DFT results

| crystal | case | theory | remark | result |
|---|---|---|---|---|
| a-InGaZnO4 with an OH site density of 6.9 sites/nm² | reaction MoO2Cl2 → MoO2Cl* + Cl*, 1.16 nm² supercell, gas pressure 10 Pa | transition-state theory on ωB97M-V//r2SCAN+rVV10 | r2SCAN+rVV10 missed its lab check on sticking probabilities; no saddle was found; one patch of a glass that a learned potential made; the adsorbed molecule has a nearly broken bond; the product can fall back, so it assumes a further step that takes 1 s; the slab has a lower form | log10 of the net rate per site in s⁻¹, ignoring competing reactions (150 °C) 4.3; log10 of the net rate per site in s⁻¹, ignoring competing reactions (250 °C) 4.2; log10 of the net rate per site in s⁻¹, ignoring competing reactions (350 °C) 4.0; log10 of the net rate per site in s⁻¹, ignoring competing reactions (450 °C) 2.1 |
| bare (100)-oriented Si0.5Ge0.5 surface reconstructed into a p(2×2) pattern of tilted dimers | reaction SiH2Cl2 → SiH2Cl* + Cl*, 1.22 nm² supercell, gas pressure 10 Pa | transition-state theory on optB88-vdW//r2SCAN+rVV10 | r2SCAN+rVV10 missed its lab check on sticking probabilities; a by-product's leaving isn't counted; a lower path may exist; a lower, reacted state exists; one random arrangement of the alloy; the product can fall back, so it assumes a further step that takes 1 s | log10 of the net rate per site in s⁻¹, ignoring competing reactions (150 °C) 2.3; log10 of the net rate per site in s⁻¹, ignoring competing reactions (250 °C) 1.8; log10 of the net rate per site in s⁻¹, ignoring competing reactions (350 °C) 1.2; log10 of the net rate per site in s⁻¹, ignoring competing reactions (450 °C) -0.4 |
| amorphous HfO2 with 6.7 OH per nm² | reaction SiPh(OMe)3 → SiPh(OMe)2* + OMe* (SiPh(OMe)3 = trimethoxy(phenyl)silane), 1.19 nm² cell, gas at 10 Pa | transition-state theory on r2SCAN+rVV10 | this method missed its lab check on sticking probabilities; a lower path may exist; a proton moves first, over the path's highest saddle; includes a surface proton's move; one patch of a glass that a learned potential made; other bonds change too; the product can fall back, so it assumes a further step that takes 1 s | log10 of the net rate per site in s⁻¹, ignoring competing reactions (150 °C) 1.0; log10 of the net rate per site in s⁻¹, ignoring competing reactions (250 °C) -1.0; log10 of the net rate per site in s⁻¹, ignoring competing reactions (350 °C) -3.5; log10 of the net rate per site in s⁻¹, ignoring competing reactions (450 °C) -5.3 |
| a-SiO2 with an OH site density of 4.1 sites/nm² | reaction Mo(CO)6 → Mo(CO)5* + CO at a full inhibitor layer of butylphosphonic acid (bound by BuPO3H2 + OH* → PC4H10O3* + H2O; 3.4 per nm²), less one molecule per cell,, 1.45 nm² supercell, gas pressure 10 Pa | transition-state theory on ωB97M-V//r2SCAN+rVV10 | not checked against measurements; from a constrained structure, not a true saddle; one patch of a glass that a learned potential made; the slab has a lower form; with estimated vibrations | log10 of the net rate per site in s⁻¹, ignoring competing reactions (150 °C) -14.4; log10 of the net rate per site in s⁻¹, ignoring competing reactions (250 °C) -11.8; log10 of the net rate per site in s⁻¹, ignoring competing reactions (350 °C) -9.9 |
| bare (0001) face of ruthenium | reaction [C6H15O3Si]* + Hf(OtBu)4 → OtBu* + [C6H15O3Si]Hf(OtBu)3* (Hf(OtBu)4 = tetrakis(tert-butoxo)hafnium) at a full inhibitor layer of trimethoxy(propyl)silane (bound by Si(nPr)(OMe)3 → SiC6H15O3* + ½ H2; 1.9 per nm²), less one molecule per cell,, 1.57 nm² supercell, gas pressure 10 Pa | transition-state theory on optB88-vdW//r2SCAN+rVV10 | not checked against measurements; an unconfirmed saddle; other bonds change too; with estimated vibrations | log10 of the net rate per site in s⁻¹, ignoring competing reactions (150 °C) -14.5; log10 of the net rate per site in s⁻¹, ignoring competing reactions (250 °C) -12.4; log10 of the net rate per site in s⁻¹, ignoring competing reactions (350 °C) -11.3 |
| amorphous WO3 with 4.1 OH per nm² (a model of tungsten's native oxide) | reaction hexyne → C6H9* + H* (by C-H scission; hexyne = 3-hexyne), 1.46 nm² cell, gas at 10 Pa | transition-state theory on HSE06-D3(BJ)//r2SCAN+rVV10 | r2SCAN+rVV10 missed its lab check on sticking probabilities; a by-product's leaving isn't counted; a lower path may exist; a spin crossing wasn't calculated; its electronic state is in doubt; one patch of a glass that a learned potential made; the product can fall back, so it assumes a further step that takes 1 s; with estimated vibrations | log10 of the net rate per site in s⁻¹, ignoring competing reactions (150 °C) -19.8; log10 of the net rate per site in s⁻¹, ignoring competing reactions (250 °C) -18.8; log10 of the net rate per site in s⁻¹, ignoring competing reactions (350 °C) -18.2; log10 of the net rate per site in s⁻¹, ignoring competing reactions (450 °C) -17.7 |
| bare Cu(111) | reaction Ru(tmm)(CO)3 → Ru(CO)3* + tmm* (Ru(tmm)(CO)3 = tricarbonyl(trimethylenemethane)ruthenium) at a full inhibitor layer of 1-octanethiol (bound by OctSH → C8H17S* + ½ H2; 6.1 per nm²), less one molecule per cell,, 1.48 nm² cell, gas at 10 Pa | transition-state theory on optB88-vdW//r2SCAN+rVV10 | not checked against measurements; from a constrained structure, not a true saddle; the final products' energy is unknown; the inhibitors move aside, over an unknown barrier; with estimated vibrations | log10 of the net rate per site in s⁻¹, ignoring competing reactions (150 °C) -37.0; log10 of the net rate per site in s⁻¹, ignoring competing reactions (250 °C) -30.0; log10 of the net rate per site in s⁻¹, ignoring competing reactions (350 °C) -25.2 |
| bare (110) face of molybdenum | reaction MoO2Cl2 → MoOCl2* + O* at a full inhibitor layer of acetylacetone (enol) (bound by Hacac → C5H7O2* + ½ H2; 3.3 per nm²), 1.54 nm² supercell, gas pressure 10 Pa | transition-state theory on rev-vdW-DF2//r2SCAN+rVV10 | not checked against measurements; from a constrained structure, not a true saddle; the adsorbed precursor is ionized, so this holds only at about one per cell; the inhibitors move aside, over an unknown barrier; the product can fall back, so it assumes a further step that takes 1 s; the top may be a constrained point on the way into the layer; with estimated vibrations | log10 of the net rate per site in s⁻¹, ignoring competing reactions (250 °C) -2.9; log10 of the net rate per site in s⁻¹, ignoring competing reactions (400 °C) -2.7; log10 of the net rate per site in s⁻¹, ignoring competing reactions (550 °C) -4.5 |
| a-Ta2O5 with an OH site density of 4.7 sites/nm² | reaction [C6H6N]* + HfCl4 → Cl* + [C6H6N]HfCl3 at a full inhibitor layer of aniline (bound by aniline + OH* → C6H6N* + H2O; 3.9 per nm²), less one molecule per cell,, 1.27 nm² supercell, gas pressure 10 Pa | transition-state theory on r2SCAN+rVV10 | not checked against measurements; in the adsorbed product the ligand only bridges to the surface; no saddle was found; one patch of a glass that a learned potential made; the product can fall back, so it assumes a further step that takes 1 s; the products lie above the transition state; the slab has a lower form; with estimated vibrations | log10 of the net rate per site in s⁻¹, ignoring competing reactions (150 °C) -3.0; log10 of the net rate per site in s⁻¹, ignoring competing reactions (250 °C) -1.5; log10 of the net rate per site in s⁻¹, ignoring competing reactions (350 °C) -0.4 |
| a-Si3N4 with an areal density of 4.3 per nm² for NH2 and 4.3 per nm² for NH | reaction Ru(tmm)(CO)3 → RuC7H6O3(NH2)* (in which the surface's Si-N bond parts, with what it took from the surface in brackets; Ru(tmm)(CO)3 = tricarbonyl(trimethylenemethane)ruthenium), 1.16 nm² supercell, gas pressure 10 Pa | transition-state theory on HSE06-D3(BJ)//r2SCAN+rVV10 | r2SCAN+rVV10 missed its lab check on sticking probabilities; its edge-sharing tetrahedra may be unusually reactive; one patch of a glass that a learned potential made; the product can fall back, so it assumes a further step that takes 1 s; the slab has a lower form; with estimated vibrations | log10 of the net rate per site in s⁻¹, ignoring competing reactions (150 °C) -13.5; log10 of the net rate per site in s⁻¹, ignoring competing reactions (250 °C) -11.4; log10 of the net rate per site in s⁻¹, ignoring competing reactions (350 °C) -10.2; log10 of the net rate per site in s⁻¹, ignoring competing reactions (450 °C) -10.6 |
| Si(100)-(2×1), with one H on each dimer atom, carrying the product of MoO2Br2 → MoOBr2(H)* + O* (with what it took from the surface in brackets) | reaction MoHOBr2* + H2 → MoH2OBr* + HBr, 1.18 nm² cell, gas at 10 Pa | transition-state theory on HSE06-D3(BJ)//r2SCAN+rVV10 | not checked against measurements | log10 of the net rate per site in s⁻¹, ignoring competing reactions (150 °C) -5.9; log10 of the net rate per site in s⁻¹, ignoring competing reactions (250 °C) -4.3; log10 of the net rate per site in s⁻¹, ignoring competing reactions (350 °C) -3.2; log10 of the net rate per site in s⁻¹, ignoring competing reactions (450 °C) -2.4 |
| clean TiN(100) | reaction [C4H9S]* + MoCl5 → Cl* + [C4H9S]MoCl4 at a full inhibitor layer of butanethiol (bound by BuSH → C4H9S* + ½ H2; 5.6 per nm²), less one molecule per cell,, 1.78 nm² supercell, gas pressure 10 Pa | transition-state theory on r2SCAN+rVV10 | not checked against measurements; from a constrained structure, not a true saddle; other bonds change too; the adsorbed precursor is ionized, so this holds only at about one per cell; the reference layer relaxed to a lower form; the top may be a constrained point on the way into the layer; with estimated vibrations | log10 of the net rate per site in s⁻¹, ignoring competing reactions (250 °C) 3.3; log10 of the net rate per site in s⁻¹, ignoring competing reactions (400 °C) 2.4; log10 of the net rate per site in s⁻¹, ignoring competing reactions (550 °C) 1.8 |
| a-Al2O3 with an OH site density of 7.2 sites/nm² | reaction O-H* + Ru(C6H6)(chd) → O-Ru(C6H6)(chd·H)* (Ru(C6H6)(chd) = (benzene)(1,3-cyclohexadiene)ruthenium), 1.11 nm² supercell, gas pressure 10 Pa | transition-state theory on optB88-vdW//r2SCAN+rVV10 | r2SCAN+rVV10 missed its lab check on sticking probabilities; a lower path may exist; includes a surface proton's move; one patch of a glass that a learned potential made; other bonds change too; the product can fall back, so it assumes a further step that takes 1 s; the slab has a lower form | log10 of the net rate per site in s⁻¹, ignoring competing reactions (150 °C) -4.4; log10 of the net rate per site in s⁻¹, ignoring competing reactions (250 °C) -6.5; log10 of the net rate per site in s⁻¹, ignoring competing reactions (350 °C) -7.9; log10 of the net rate per site in s⁻¹, ignoring competing reactions (450 °C) -8.9 |
| bare (110) face of tungsten | reaction [S]* + SiH(NMe2)3 → NMe2* + [S]SiH(NMe2)2* (SiH(NMe2)3 = tris(dimethylamino)silane) at a full inhibitor layer of butanethiol (bound by BuSH → C4H9* + S* + ½ H2; 2.7 per nm²), 1.48 nm² supercell, gas pressure 10 Pa | transition-state theory on r2SCAN+rVV10 | not checked against measurements; an unconfirmed saddle; the product can fall back, so it assumes a further step that takes 1 s; the separated products may be too high; with estimated vibrations | log10 of the net rate per site in s⁻¹, ignoring competing reactions (150 °C) -32.3; log10 of the net rate per site in s⁻¹, ignoring competing reactions (250 °C) -27.6; log10 of the net rate per site in s⁻¹, ignoring competing reactions (350 °C) -25.8 |
| amorphous MoO3 surface bearing 4.1 OH groups per square nanometer, a model of the native oxide on Mo metal | reaction O-[C3H9Si]* + HfCl4 → O-HfCl3* + [C3H9Si]Cl at a full inhibitor layer of (dimethylamino)trimethylsilane (bound by SiMe3(NMe2) + H* → SiC3H9* + C2H7N; 2.7 per nm²), less one molecule per cell,, 1.46 nm² supercell, gas pressure 10 Pa | transition-state theory on HSE06-D3(BJ)//r2SCAN+rVV10 | not checked against measurements; one patch of a glass that a learned potential made; with estimated vibrations | log10 of the net rate per site in s⁻¹, ignoring competing reactions (150 °C) -8.2; log10 of the net rate per site in s⁻¹, ignoring competing reactions (250 °C) -6.5; log10 of the net rate per site in s⁻¹, ignoring competing reactions (350 °C) -5.5 |
| GaN(0001), with OH on three in four of the top Ga atoms and H2O on the rest | reaction OH* + aniline → NHPh* + H2O, 1.05 nm² cell, gas at 10 Pa | transition-state theory on optB88-vdW//r2SCAN+rVV10 | r2SCAN+rVV10 missed its lab check on sticking probabilities; other bonds change too; the polar slab has an unscreened field; the slab has a lower form | log10 of the net rate per site in s⁻¹, ignoring competing reactions (150 °C) -8.3; log10 of the net rate per site in s⁻¹, ignoring competing reactions (250 °C) -7.3; log10 of the net rate per site in s⁻¹, ignoring competing reactions (350 °C) -6.7; log10 of the net rate per site in s⁻¹, ignoring competing reactions (450 °C) -6.2 |
| model of the native oxide film on cobalt, wurtzite CoO(0001) with bridging OH at a surface density of 5.7 nm⁻² | reaction Ru(EtCp)2 → C14H17Ru* + H* (by C-H scission, and then H2O leaves to the gas; Ru(EtCp)2 = bis(ethylcyclopentadienyl)ruthenium) at a full inhibitor layer of acetylacetone (enol) (bound by Hacac + OH* → C5H7O2* + H2O; 2.8 per nm²), less one molecule per cell,, 1.40 nm² supercell, gas pressure 10 Pa | transition-state theory on optB88-vdW//r2SCAN+rVV10 | not checked against measurements; an unconfirmed saddle; this method nearly closes the oxide's gap; with estimated vibrations | log10 of the net rate per site in s⁻¹, ignoring competing reactions (150 °C) -6.4; log10 of the net rate per site in s⁻¹, ignoring competing reactions (250 °C) -4.6; log10 of the net rate per site in s⁻¹, ignoring competing reactions (350 °C) -3.5 |
| bare (0001) face of cobalt | reaction HfCl4 → HfCl3* + Cl* at a full inhibitor layer of aniline (bound by aniline → C6H6N* + ½ H2; 2.0 per nm²), less one molecule per cell,, 1.47 nm² supercell, gas pressure 10 Pa | transition-state theory on r2SCAN+rVV10 | not checked against measurements; an unconfirmed saddle; the product can fall back, so it assumes a further step that takes 1 s; with estimated vibrations | log10 of the net rate per site in s⁻¹, ignoring competing reactions (150 °C) -0.4; log10 of the net rate per site in s⁻¹, ignoring competing reactions (250 °C) -0.1; log10 of the net rate per site in s⁻¹, ignoring competing reactions (350 °C) 0.1 |
| clean C54-TiSi2(001) | reaction Hf(NMe2)4 → Hf(NMe2)3* + NMe2* (Hf(NMe2)4 = tetrakis(dimethylamido)hafnium) at a full inhibitor layer of trimethoxy(propyl)silane (bound by Si(nPr)(OMe)3 → SiC5H13O2* + CH3O*; 1.3 per nm²), less one molecule per cell,, 1.57 nm² supercell, gas pressure 10 Pa | transition-state theory on r2SCAN+rVV10 | not checked against measurements; the product can fall back, so it assumes a further step that takes 1 s; the slab has a lower form; with estimated vibrations | log10 of the net rate per site in s⁻¹, ignoring competing reactions (150 °C) -2.5; log10 of the net rate per site in s⁻¹, ignoring competing reactions (250 °C) -1.7; log10 of the net rate per site in s⁻¹, ignoring competing reactions (350 °C) -1.2 |